SrIrO3 (R-3c) was studied in r2SCAN, where its Curie temperature equals 275 K, its mean field temperature equals 433 K, its Curie Weiss temperature equals 433 K and its magnon bandwidth equals 628 meV.